Simulation summary

YCu2ScTe4 [P3m1, #156], temperature: 300, bands: hse06, carriers: holes, doping: 19 | strained cells' levels (r²SCAN, without spin-orbit coupling) | valence-band deformation potential: 2.1 eV
rhombohedral Al4C3 | strained cells' levels (r²SCAN, without spin-orbit coupling) | valence-band deformation potential: 3.8 eV
LiCuIn2Te4 [I-4, #82] | strained cells' levels (r²SCAN, without spin-orbit coupling) | valence-band deformation potential: 1.2 eV
Tl2Cu2HfS4 [C2/m, #12] | strained cells' levels (r²SCAN, without spin-orbit coupling) | valence-band deformation potential: 1.6 eV
ordered Mg0.5Hg0.5Se [Pmn21, #31] | strained cells' levels (r²SCAN, without spin-orbit coupling) | valence-band deformation potential: 1.6 eV
ordered Cd0.25Zn0.75S [I-42m, #121], temperature: 900, bands: hse06, carriers: holes, doping: 19 | strained cells' levels (r²SCAN, without spin-orbit coupling) | valence-band deformation potential: 2.0 eV
AgIn5Te8 [P-42m, #111] | strained cells' levels (r²SCAN, without spin-orbit coupling) | valence-band deformation potential: 2.0 eV
RuSi2 [Cmce] | strained cells' levels (r²SCAN, without spin-orbit coupling) | valence-band deformation potential: 1.5 eV